DFT results

- Sr3Bi2Se6 in #166, -2.4% axial strain in the [1-100] direction: r2SCAN+D3(BJ) harmonic mean of the directional hole effective masses 0.688 mₑ, E_strain 3.390 meV per atom, uniaxial stress (+ tensile, − compressive) -1.467 GPa
- CoNiAs in Pnma: MACE-MPA-0 (machine-learned potential) (remark: without LO-TO splitting) highest phonon wavenumber at q = 0 (without LO–TO splitting) 300 cm-1
- MnFe6Pt in #25: BEEF-vdW D(E) averaged from about 0.2 eV below to about 0.2 eV above EF 0.816 states/eV per atom, spin polarization ratio near the Fermi energy -8.15 %, maximum local spin moment 2.963 μ_B
- CaCo5 in P6/mmm, +2.4% shear strain between [11-20] and [1-100]: PBEsol+DMFT computed E_gap 0.00 eV